| Formula | Symmetry | Functional | Formation energy from the elements [eV atom⁻¹] |
|---|---|---|---|
| Ba2ZnWO6 | Fm-3m | HSE | -2.5 |
| CaAgP | P-62m | r²SCAN | -0.9 |
| KCeNi<sub>2</sub>As<sub>2</sub> | P-3m1, No. 164 | r²SCAN | -0.8 |
| BaCdSbH | P3m1 | r²SCAN | -0.8 |